DFT results

orthorhombic LaHfC in #59 | PET-OMat-S (machine-learned potential) (remark: without LO-TO splitting) | highest-frequency Γ mode without LO–TO splitting: 504 cm-1
AlB2-type ZrB2 in #191, -2.4% axial strain along [1-100] at fixed cross-section | GGA-PBEsol (remark: without LO-TO splitting) | highest-frequency Γ mode without LO–TO splitting: 856 cm-1
orthorhombic HgZn2SeTe2 in #44, +1% axial strain along [010] at fixed cross-section | r²SCAN (remark: without LO-TO splitting) | highest-frequency Γ mode without LO–TO splitting: 191 cm-1
orthorhombic ZnBiP in #24 | r²SCAN (remark: without LO-TO splitting) | highest-frequency Γ mode without LO–TO splitting: 332 cm-1
HgCd3STe3 in P3m1, on the lattice of HgZn3STe3 | MACE-MPA-0 (machine-learned potential) (remark: without LO-TO splitting) | highest-frequency Γ mode without LO–TO splitting: 286 cm-1
hexagonal Ti6AgAl in #187 | PET-OMat-S (machine-learned potential) (remark: without LO-TO splitting) | highest-frequency Γ mode without LO–TO splitting: 295 cm-1
ZrTiPt in P4/nmm | EAM (force field) (remark: without LO-TO splitting) | highest-frequency Γ mode without LO–TO splitting: 238 cm-1
rhombohedral CdGaAsSe in #160, in the unit cell of CdInAsSe | r²SCAN (remark: without LO-TO splitting) | highest-frequency Γ mode without LO–TO splitting: 202 cm-1
orthorhombic MgRuO4 in #30, +1.6% equibiaxial strain in (001), other strain components zero | GGA-PBEsol (remark: without LO-TO splitting) | highest-frequency Γ mode without LO–TO splitting: 698 cm-1
BaCuIn3 in Pm-3m | SOGGA (remark: without LO-TO splitting) | highest-frequency Γ mode without LO–TO splitting: 224 cm-1
tetragonal Cs2MgI2Cl2 in #139, -2.25% uniaxial deformation along [100] | LDA (remark: without LO-TO splitting) | highest-frequency Γ mode without LO–TO splitting: 234 cm-1
monoclinic ordered Mg0.25Zn0.25Cd0.5Te in #8, -3% isotropic strain within the (010) plane | GGA-PBEsol (remark: without LO-TO splitting) | highest-frequency Γ mode without LO–TO splitting: 268 cm-1
PoTeSe4 in P2/m, +3.6% shear strain between [100] and [010] | PET-MAD-S 1.6+D3(BJ) (machine-learned potential) (remark: without LO-TO splitting) | highest-frequency Γ mode without LO–TO splitting: 224 cm-1
Ga5AlP4Sb2 in Pmm2, -1.5% biaxial strain in the (001) plane | HSE06 (remark: without LO-TO splitting) | highest-frequency Γ mode without LO–TO splitting: 427 cm-1
Y2CuO2 in I4/mmm | MACE-MPA-0 (machine-learned potential) (remark: without LO-TO splitting) | highest-frequency Γ mode without LO–TO splitting: 479 cm-1
Cd2Zn3S4Se in Imm2 | PET-OMat-S (machine-learned potential) (remark: without LO-TO splitting) | highest-frequency Γ mode without LO–TO splitting: 303 cm-1